Computed values

Formula & Space group & Case & Functional & Defect formation energy E$_f$ (E$_F$ at midgap, most favorable chemical potentials) [eV] \\
\hline
Cu$_2$CdGeTe$_3$Se & Cm & $\mathrm{H_{i}}$ & the study of a defect (r2SCAN+rVV10, against HSE06's band edges) & 1.71 \\